{"formula": "tetragonal RhPd (110)", "sg": "P4/mmm, #123", "case": "d_slab = 11.5 Å", "xc": "SevenNet-0 (machine-learned potential)", "surface formation energy [J/m2]": 1.37}
{"formula": "trigonal MgCd3Zn4O8", "sg": "P3m1, #156", "case": "Zn-site Ni (site 2 of 2), 25% Ni doping", "xc": "PBEsol", "net spin magnetization integrated over the cell [μB]": 2.075, "highest spin magnetic moment among all atomic sites [μB]": 1.538}
{"formula": "monoclinic ordered Cs0.5K0.5Cl", "sg": "P21/m, #11", "case": "neutral Cl vacancy (7-fold site), simulation box of 32 atoms", "xc": "PBE+D3(BJ)", "remark": "doubtful: the moment doesn't fit the electron count, so bands are partly filled on this k-mesh", "net spin magnetization integrated over the cell [μB]": 0.868, "highest spin magnetic moment among all atomic sites [μB]": 0.502}
{"formula": "Ru (ruthenium metal)", "case": "(0001)-oriented slab, thickness of about 13 Å, with substitution of the outermost Ru by Fe", "xc": "r2SCAN", "electron work function [eV]": 4.56}
{"formula": "Ti3S5Se", "case": "two-dimensional crystal", "xc": "r2SCAN", "DOS within ~0.4 eV of E_F [states/eV per atom]": 0.117}
{"formula": "tetragonal Fe (iron)", "sg": "I4/mmm, #139", "case": "neutral interstitial C, simulation box of 32 atoms", "xc": "PBE", "maximum host-atom displacement [Å]": 0.143}
{"formula": "tetragonal ordered Sc0.5Al0.5N (110)", "sg": "P4/mmm, #123", "case": "d_slab = 12.9 Å", "xc": "HSE06", "electron affinity [eV]": 1.90}
{"formula": "Au (gold)", "case": "(111)-oriented slab, thickness of about 9 Å, with substitution of the outermost Au by In", "xc": "r2SCAN", "electron work function [eV]": 4.19}
{"formula": "trigonal ordered ZnS0.5Se0.5 (11-20)", "sg": "P3m1, #156", "case": "d_slab = 7.9 Å", "xc": "Stillinger-Weber (force field)", "surface formation energy [J/m2]": 1.04}
{"formula": "rhombohedral GaTe (gallium(II) telluride)", "sg": "R3m, #160", "case": "two-dimensional crystal, 2L", "xc": "LDA", "remark": "doubtful: it includes the strain energy of another functional's geometry", "energy of cleavage [J/m2]": 0.18}
{"formula": "cubic V6SiAs", "sg": "Pm-3, #200", "case": "As-site Al, 1 in every 4 substituted", "xc": "r2SCAN", "remark": "doubtful", "DOS within ~0.4 eV of E_F [states/eV per atom]": 0.962}
{"formula": "GeSiO4", "sg": "I41md", "case": "neutral Ge vacancy, 48-atom cell, from the pure elements", "xc": "PBEsol", "defect formation energy [eV]": 11.45}
{"formula": "tetragonal In2AlSb3", "sg": "I-4m2, #119", "case": "neutral Al-on-In antisite defect, simulation box of 30 atoms", "xc": "r2SCAN", "computed largest energy gap near the Fermi level [eV]": 0.668, "computed energy of the lowest unoccupied state relative to the highest occupied state [eV]": 0.668}
{"formula": "trigonal CrMoCN", "sg": "P3m1, #156", "xc": "MACE-MPA-0 (machine-learned potential)", "Hill shear modulus [GPa]": 146.2, "E_Hill [GPa]": 384.7, "elastic modulus C11 [GPa]": 518.6, "elastic modulus C12 [GPa]": 235.2, "elastic modulus C13 [GPa]": 258.9, "elastic modulus C33 [GPa]": 594.4}
{"formula": "monoclinic In2Ga2S3Se", "sg": "Pm, #6", "case": "In-site Cd (next to 1 Ga, 2 S and 1 Se), 1 in every 8 substituted", "xc": "PBEsol", "remark": "doubtful: it includes the strain energy of another functional's geometry", "substitution energy [eV]": 2.07}
{"formula": "thortveitite-type yttrium pyrosilicate (110)", "case": "d_slab = 10.8 Å", "xc": "PBE", "valence band maximum below the vacuum level [eV]": 6.31}
{"formula": "rhombohedral CoNiZr2O6", "sg": "R3, #146", "xc": "rigid-ion Morse (force field)", "bulk modulus B [GPa]": 152}
{"formula": "monoclinic Al3P2As", "sg": "Cm, #8", "xc": "PBE", "V/N [Å^3/atom]": 21.8}
{"formula": "orthorhombic ordered Mg0.2Zn0.8S (100)", "sg": "Imm2, #44", "case": "d_slab = 7.6 Å", "xc": "r2SCAN", "valence band maximum below the vacuum level [eV]": 6.40}
{"formula": "Sn4GeC3", "sg": "P-43m", "xc": "PET-OMAD-S (machine-learned potential)", "Hill shear modulus [GPa]": 52.48, "E_Hill [GPa]": 133.8, "maximum phonon frequency at Γ (simulation cell) [cm-1]": 536.3, "mixing enthalpy with respect to F-43m SnC and F-43m SnGe [meV per atom]": 186.7}
{"formula": "Li2PtF6", "sg": "P42/mnm", "case": "(001) surface, 4.6 Å film", "xc": "HSE06@PBE", "valence band maximum below the vacuum level [eV]": 8.32}
{"formula": "orthorhombic CoNiCu (100)", "sg": "Imm2, #44", "case": "d_slab = 6.2 Å", "xc": "PBEsol", "electron work function [eV]": 4.56}
{"formula": "SnGeTeSe", "case": "two-dimensional crystal", "xc": "PBEsol", "remark": "doubtful", "electron affinity [eV]": 3.42}
{"formula": "1T-hafnium disulphide", "case": "two-dimensional crystal, 2L", "xc": "optB86b-vdW", "electron affinity [eV]": 5.34}
{"formula": "rhombohedral MgCaO2 (10-10)", "sg": "R-3m, #166", "case": "d_slab = 3.7 Å", "xc": "PBEsol", "surface formation energy [J/m2]": 1.47}
{"formula": "MnP-type molybdenum monoarsenide (100)", "case": "d_slab = 9.1 Å", "xc": "PBE", "DOS within ~0.2 eV of E_F [states/eV per atom]": 0.806}
{"formula": "CsCl-type cesium iodide (110)", "sg": "Pm-3m, #221", "case": "d_slab = 19.1 Å", "xc": "PBEsol", "electron affinity [eV]": 1.48, "experimental value": "CsI (Pm-3m): electron affinity 0.1 eV"}
{"formula": "orthorhombic WGe2SiO8", "sg": "Immm, #71", "xc": "PBE", "a-axis lattice constant [Å]": 5.967, "b [Å]": 6.278, "c-axis length [Å]": 6.367}
{"formula": "orthorhombic PbSe (lead(II) selenide)", "sg": "Cmcm, #63", "xc": "rev-vdW-DF2", "computed lowest direct bandgap [eV]": 0.764, "experimental value": "PbSe (rocksalt, Fm-3m): smallest direct gap 0.29 eV (300 K, direct)"}
{"formula": "cubic ZnMn2S4", "sg": "Fd-3m, #227", "xc": "PW91", "magnetic moment [μ_B/atom]": 0.61}
{"formula": "trigonal MgCd2Cl6", "sg": "P-31m, #162", "case": "two-dimensional crystal, 3L", "xc": "revPBE+D3(BJ)", "electron affinity [eV]": 3.90}
{"formula": "GeSi9", "sg": "R3m", "case": "As substituting for Si (site 5 of 9), 1 in 36", "xc": "WC", "remark": "doubtful: it includes the strain energy of another functional's geometry", "substitution energy [eV]": 0.35}